First-principles data

r2SCAN gives U2Ru3Pt3 in R-3m a ρ_calc of 17.09 g cm⁻³, a cohesive energy of 6.42 eV atom⁻¹ and a Fermi-level density of states of 1.088 per eV per atom.
r2SCAN predicts that copper manganite (CuMn2O4) in Imma, orthorhombic has a ρ_calc of 5.48 g cm⁻³ and a decomposition energy ΔEd (compound minus competing phases) of 7 meV per atom. As measured, CuMn2O4 (Fd-3m) has a density of 5.01 g/cm³.
PBE predicts that Li3YSb2 in P-3m1, trigonal (no spin) has a formation energy per atom of -0.84 eV atom⁻¹.
r2SCAN predicts that ZnRh2Se4 in Fd-3m has a G-modulus of 39 GPa and an E-modulus of 104 GPa.
r2SCAN predicts that CsMgF3 in Pm-3m has a V/N of 14.7 A^3/atom.
rev-vdW-DF2 predicts that Cs2Mg2I5Br in I4/mmm, tetragonal has a ρ_calc of 4.48 g cm⁻³.
r2SCAN gives Li2ZnB2O5 in P2_1, monoclinic a V/N of 8.0 A^3/atom.
r2SCAN+rVV10 predicts that GeAsTe in R-3m, rhombohedral has a ρ_calc of 5.93 g cm⁻³, a decomposition energy ΔEd (compound minus competing phases) of 20 meV per atom, a cohesive energy of 3.24 eV atom⁻¹ and a Fermi-level density of states of 0.06 per eV per atom.
r2SCAN+U predicts that zinc chromate(VI) (ZnCrO4) in I-4, tetragonal has a net magnetic moment μ of 0.00 μ_B/atom.
r2SCAN+rVV10 gives LiCuFe2Se4 in Pc, monoclinic a theoretical bandgap energy of 0.65 eV.
r2SCAN predicts that LiLu2CuTe4 in P3m1, trigonal has a ρ_calc of 6.70 g cm⁻³ and a cohesive energy of 4.10 eV atom⁻¹.
HSE06 gives CaCu2O2 in I4_1/amd, tetragonal a theoretical min. direct gap of 2.68 eV.